Simulation summary

Q: What does DFT-PBEsol give for HfSiC$_2$ in P-4m2 (-0.75% (001) biaxial strain)?
A: The B$_0$ is 182 GPa.